Crystal	Space group	System	Functional	Remark	Result
tetragonal strontium titanate	-	sodium substitutional on strontium next to an interstitial hydrogen atom, charge 0, atom: Sr with 1 H at 2.54 Å and 12 O at 2.62 to 2.94 Å, 2.5 Å from the defect	HSE06 ΔSCF on r2SCAN geometries	such values missed their lab check, which had only other elements	E_B(Sr 3d) − E_B(Sr 3d, perfect crystal) 0.06 eV
Hf(NH3)F4(ads) → Hf(NH2)F4(ads) + H(ads) on HfN(100) with mixed Hf/N termination	-	-	r2SCAN+rVV10//rev-vdW-DF2	this method puts whole depositions too far uphill	ΔE_rxn (species adsorbed separately) -1.72 eV
AlP (F-43m) at 6.25% O occupancy of the P site (1.5×10²¹ O atoms per cm³)	-	regular array of uncharged dopant atoms, r2SCAN-optimized cell of the undoped host, site point group 3m, spin-orbit effects omitted	r²SCAN	not checked against measurements	O contribution to the conduction band minimum 1.9 %; difference in conduction band edge energy between spin channels (minority minus majority) -0.154 eV
the reaction C2H2* → CHC* + H* on Ni-terminated δ-Ni2Si(100) (axes b < a < c) precovered with 19.1 Si per nm²	-	1.05 nm² cell	optB88-vdW//rev-vdW-DF2	the same calculation in rev-vdW-DF2 missed its lab check on clean surfaces' barriers; the surface itself rearranges; only an estimate, as no saddle converged	transition-state energy relative to that on the clean surface, both referenced to the gas phase -0.28 eV
monoclinic zirconia	P21/c	chlorine substitutional on oxygen, charge +1, at a 3-fold site of O, C1 symmetry, atom: the defect's Cl, with 3 Zr and 9 O as neighbours	HSE06 at r2SCAN's lattice	-	Einstein wavenumber ν̃_E in the stiffest direction with the remaining atoms held fixed 439 cm^-1
m-hafnium oxide	-	barium substitutional on hafnium next to a sulfur substitutional on oxygen, energetically preferred configuration in each charge state	HSE	its two charges lie on unlike sites or axes; not checked against measurements	transition level ε(-2/0) measured from the VBM 2.77 eV; pressure coefficient of the (0/-2) transition level relative to the valence band maximum 9 meV/GPa; pressure coefficient of the depth of the (0/-2) charge transition level below the conduction band edge -8 meV/GPa
Ti2CN	I41/amd	Cd migration by the vacancy mechanism, an ordered alloy, on Ti's site, paired with a vacancy of Ti	RPBE on r2SCAN geometries	the same calculation in r2SCAN missed its lab check; diffusion in real samples may be far faster	activation energy of diffusion with equilibrium vacancies, referenced to bulk Ti 9.05 eV
tantalum at the symmetric [-111] tilt boundary Σ7 (321) of fcc iridium	-	substitutional solute on the Ir site, 1.21 atoms nm⁻²	r2SCAN + Landauer transport	this method missed its lab check on pure metals' clean boundaries; may not be converged	excess specific resistance relative to the clean boundary 0.033 fΩ m²; areal resistance 0.788 fΩ m²; mean electron reflectivity 61.2 %; conductance per area from the Landauer formula 0.7767 ×10¹⁵ S/m²
capacitor stack at 0 V (film: wurtzite AlN (0001), both electrodes: Ru (0001))	-	8 cation planes thick, hcp Ru strained to fit the film, abrupt single-domain model, with 1/3 H added for each outermost cation at its top interface	r2SCAN+rVV10	not checked against measurements; sensitive to the k-mesh; such voltages were far off in lab checks, mostly with the wrong sign	built-in potential at zero displacement field (top minus bottom electron barrier) 0.00 V
vapor-phase ligand metathesis of BHBr2 with AlH3 giving BH2Br and AlH2Br	-	-	ωB97X-D3(BJ)	-	reaction entropy ΔS_r (298 K, 1 bar) 12.0 J/(mol K); ZPE contribution to the enthalpy of reaction 6.5 kJ/mol
homogeneous gas-phase protolytic reaction between CrO2Cl2 and N2H4 producing CrO2(NH2NH)Cl and HCl	-	-	transition-state theory with Eckart tunneling on PBE0-D3(BJ)//ωB97X-D3(BJ)	the same calculation in ωB97M-V missed its lab check on rates	base-10 logarithm of the limiting high-pressure rate constant k_∞ in cm³ molecule⁻¹ s⁻¹ at 100 °C -17.2; base-10 logarithm of the limiting high-pressure rate constant k_∞ in cm³ molecule⁻¹ s⁻¹ at 200 °C -16.7; base-10 logarithm of the limiting high-pressure rate constant k_∞ in cm³ molecule⁻¹ s⁻¹ at 300 °C -16.4; base-10 logarithm of the limiting high-pressure rate constant k_∞ in cm³ molecule⁻¹ s⁻¹ at 400 °C -16.1
N vacancy with added F near the interface of Si3N4 on the polar faces of GaN	-	distance from interface 1 3.9 Å, within GaN, (0001) Ga-face in contact with Si3N4	HISS	one site in one model; the same calculation in HSE06 missed its lab check	Fermi level position above the GaN VBM where the stable charge state changes between +2 and 0 3.00 eV
rhombohedral BaTiO3	R3m	vanadium (V, which isn't a vacancy) on Ti's site	HSE	this method missed its lab check on levels	no-phonon line energy for hole trapping by the defect in charge state 0 2.27 eV; reorganization energy for hole capture by the q = 0 defect 1.24 eV; avg. phonon energy (h⁺ capture at q = 0) 70 meV; lower-bound Huang-Rhys factor for capture of a hole by the defect with charge 0 17.6; classical barrier height E_b for nonradiative h⁺ capture at q = 0 0.21 eV; photoluminescence peak energy for radiative recombination of a valence-band hole with the defect in charge state 0 1.03 eV
RuOF4 adsorbed on the Ru(0001) surface precovered with 23.6 × 10^14 B atoms/cm²	-	lateral cell area: 1.02 nm²	rev-vdW-DF2	this method missed its lab check on clean surfaces; it may split as it lands; the layer has a lower arrangement that the search missed; the search may have missed a lower arrangement of the layer; it binds differently on the clean surface	adsorption energy relative to that on the clean surface (positive = destabilized) -0.12 eV
Ga interstitial in a-La2O3	-	q = +1, average of the lowest-energy sites of the cells	r²SCAN	a learned potential made the glass; charge or spin leaves the guest in some cells	q_Bader(Ga) 1.08 e; N↑ − N↓ 0.0 μ_B
orthorhombic MgO2Zn	Pmc21	rhenium substitutional on magnesium, ordered phase of the alloy	r²SCAN	the spin is unsure	number of unpaired electrons in the +4 charge state 1; number of unpaired electrons in the +3 charge state 2; number of unpaired electrons in the 0 charge state 3; Re local moment for q = +4 (PAW sphere) 0.77 μ_B; Re local moment for q = +3 (PAW sphere) 1.56 μ_B; Re local moment for q = 0 (PAW sphere) 2.40 μ_B
the aqueous cleavage of the Si-O bond of SiF-O at a corner of the cage Si4O6, whose other corners bear H (a cluster model of SiO2) by H3PO4	-	3 further explicit waters, etchant at 1 mol/L, associative path	ωB97M-V/C-PCM//B3LYP-D4	this method missed its lab check	ΔG for forming the first intermediate, an adduct, from the separate reactants at 25 °C 16.1 kJ/mol
inverse spinel zinc orthostannate	P4122	interstitial argon atom	HSE	the guest may have taken a host atom's site	nearest-neighbour Ar–Zn distance, charge state +2 2.57 Å
missing O atom with Cl added, near the boundary of amorphous HfO2 on amorphous SiO2	-	a-HfO2 side of interface 1, d = 0.3 Å	r²SCAN	one site in one model; a metastable level in HSE06; the same calculation in HSE06 missed its lab check	thermodynamic charge-state transition energy (+1/0) measured from the valence band top of amorphous HfO2 4.10 eV; thermodynamic charge-state transition energy (0/-1) measured from the valence band top of amorphous HfO2 2.04 eV
low-cristobalite SiO2 (101) facet terminated by single silanols at 4.9/nm²	-	O atom (in a molecule with no bond to the surface; bonded to C and Si; accepting an H bond from O; one of 3 alike) of intact adsorbed Si(nPr)(OMe)3, θ = 0.61 nm⁻²	r2SCAN+rVV10	-	internuclear distance of the oxygen-carbon bond 1.44 Å; internuclear distance of the oxygen-silicon bond 1.64 Å; hydrogen-bond distance to the H of the donor O–H group 1.77 Å; height along the surface normal, measured from the adsorbate-free slab's topmost heavy atom 1.2 Å
cubic W (tungsten)	Pm-3n	A15 structure, (011)[100] shear, all other stress components relaxed	r²SCAN	-	lowest phonon frequency at 24.5% shear strain (small-supercell wavevectors, translational modes excluded, negative if imaginary) 0.83 THz
amorphous In-Zn oxide (In:Zn = 1:2)	-	In atom (bonded to 6 O at 2.15 to 2.30 Å), defect-free, quenched sample 3	LAK on r2SCAN geometries	such values missed their lab check, which had only other elements; a learned potential made the glass	¹¹⁵In C_Q 112 MHz
amorphous GaZnO_x (Ga/Zn = 1/1)	-	O atom (bonded to 1 Ga and 3 Zn; 3.26 Å from the defect) at an O vacancy with one H 2.4 Å away (charge -1; as H on metal; the missing O was bonded to 1 Ga and 2 Zn; the metals nearest to the vacant site are Ga at 1.4 Å, Zn at 1.6 Å, Zn at 1.7 Å, Ga at 3.3 Å and Ga at 3.4 Å)	LAK on r2SCAN geometries	such values missed their lab check; a learned potential made the glass; metals trap two of the electrons	¹⁷O quadrupole coupling constant (C_Q) -2.31 MHz
monoclinic Al7GaN8	Cm	interstitial chromium atom, ordered phase of the alloy	DD-RSH-CAM	-	nearest-neighbour Cr–N distance, charge state -1 1.95 Å; nearest-neighbour Cr–N distance, charge state -2 1.94 Å